First-principles data

tetragonal ordered MgZr0.5Ti0.5O3 (P4/mmm), input structure: Cmmm, pressure: 5 GPa by LDA (remark: doubtful: it includes the strain energy of another functional's geometry) => ΔH relative to P4/mmm -0.010 meV atom⁻¹
orthorhombic LaNaO6Sn2 (Imm2), external pressure of 12 GPa by PBEsol+SOC (remark: doubtful: it includes the strain energy of another functional's geometry) => ΔH relative to P4/mmm -52.83 meV atom⁻¹